crystal & symmetry & theory & G [GPa] & E [GPa] & expt. \\
\hline
TlLaTeSe & F-43m & r²SCAN+rVV10 & 19 & 49 & - \\
Cu2PdO4 & Imma, no. 74 & r²SCAN+U & 50 & 136 & - \\
Bi2O3 & Pa-3, no. 205 & r2SCAN meta-GGA & 17 & 44 & Bi2O3 (β (tetragonal)): Young's modulus = 90 GPa (490 nm film on fused quartz, (021) oriented, nanoindentation) \\
CoNi2 & P-3m1, no. 164 & r2SCAN meta-GGA & 104 & 270 & - \\
Ca4GaSe3 & Cmcm & r2SCAN meta-GGA & 33 & 81 & - \\
Mn2Si & P4/nmm, no. 129 & r2SCAN meta-GGA & 60 & 153 & - \\
PtS & P6222 & r2SCAN meta-GGA & 46 & 125 & - \\
FePd3 & I4/mmm, no. 139 & r2SCAN meta-GGA & 61 & 166 & - \\
Sc3AlB4N2 & R-3m, no. 166 & r2SCAN meta-GGA & 178 & 416 & - \\
Ti5Sn3 & P63/mcm, no. 193 & r2SCAN meta-GGA & 54 & 140 & - \\
FeNi9 & P4/m, no. 83 & r2SCAN meta-GGA & 104 & 269 & - \\
CaIrSi3 & I4mm, no. 107 & r2SCAN meta-GGA & 47 & 125 & - \\
BiAs & Pnma, no. 62 & r2SCAN meta-GGA & 21 & 51 & - \\
rock-salt YTe & Fm-3m & DFT (PBEsol) & 24 & 64 & - \\
2H-WSe2 & - & r²SCAN+rVV10 & 38 & 92 & WSe2 (P63/mmc): Young's modulus = 258.6 GPa (monolayer) \\
NiGe2 & Fm-3m, no. 225 & r2SCAN meta-GGA & 38 & 103 & - \\